First-principles data

Compound; Space group; Case; Theory; Remark; Result
Mg2NiZn3; R-3m; -; revTPSS; -; theoretical band gap 0.00 eV
Ca4SnP; P4/mmm; -; MS1; -; density of states within about 0.2 eV of the Fermi level 0.396 states/eV per atom
monoclinic ordered In₀.₄Sc₀.₆N; C2/m; cell parameters taken from Y₂Sc₃N₅; PBEsol; -; lowest optical phonon at the zone centre (negative if imaginary) 112.1 cm⁻¹
rhombohedral Sn₂CGe; R3m; -; r2SCAN; -; lowest optical phonon at the zone centre (negative if imaginary) 40.91 cm⁻¹
hexagonal WNbS₂Se₂; P6̄m2; -; rVV10; -; density of states within about 0.2 eV of the Fermi level 0.482 states/eV per atom
orthorhombic LaVO₄; Pban; -; PBEsol; -; theoretical smallest direct gap 2.509 eV
rhombohedral CdAlAsTe; R3m; -; r2SCAN; -; mean electron mass 0.10 m_e
rhombohedral Sc₂In₂S; R3̄m; -; PBEsol; -; "lattice constant a 3.477 Å; lattice constant c 31.27 Å; density 5.351 g/cm³; mean distance to the nearest neighbour 2.619 Å"
BiScO3; R3c; -; HSE06; -; highest zone-centre vibration of the computed cell 680.3 cm⁻¹
hexagonal Y₃PtAl₃Si₂; P6̄2m; -; r2SCAN; -; density of states within about 0.2 eV of the Fermi level 0.369 states/eV per atom
CaAgGeSi2; I4mm; -; r2SCAN; -; "density of states within about 0.2 eV of the Fermi level 0.209 states/eV per atom; Drude plasma energy (mean over directions) 5.571 eV; Drude plasma energy (in the basal plane) 6.607 eV; Drude plasma energy (along c) 2.408 eV; resistivity times mean free path, ρλ (mean over directions) 17.98 10⁻¹⁶ Ω m²; resistivity times mean free path, ρλ (in the basal plane) 13.14 10⁻¹⁶ Ω m²"
tetragonal TiTaZn₄; P4/mmm; -; HSE06; without LO-TO splitting; top optical phonon 244 cm-1
rhombohedral In₂Ga₅P₃As₄; R3m; -; HSE06; doubtful: it includes the strain energy of another functional's geometry; energy of formation -0.42 eV/atom
tetragonal LaLuZrGa₂; I4̄m2; -; WC; -; theoretical band gap 0.00 eV
monoclinic FeTe₅; C2/m; -; PBEsol; -; "density 6.930 g/cm³; mean distance to the nearest neighbour 2.718 Å; lattice constant a 7.702 Å; lattice constant b 12.12 Å; lattice constant c 7.390 Å; β of the conventional cell 105.4 °"
monoclinic ordered Bi₂Te₀.₅Se₂.₅; Cm; -; BEEF-vdW; -; energy of formation -0.38 eV/atom